First-principles data

At the DFT (PBEsol) level, MnCo5Ga4 [P4/mmm] shows a net moment of 0.5 μB/atom. According to PBEsol+SOC, hexagonal HoH3O3 (remark: doubtful) has a largest spin moment on one atom of 3.753 μB and a largest orbital moment on one atom, in size of 4.108 μB. At the DFT (r2SCAN) level, the Bi(Sn) defect in La6Sn2NO [No. 225] (1 in 8) shows a density of states within about 0.4 eV of the Fermi level of 0.786 states/eV per atom. According to GLLB-SC, TiSi2C3(010) [No. 44] (9.6 Å film) has a computed band gap of 1.2 eV.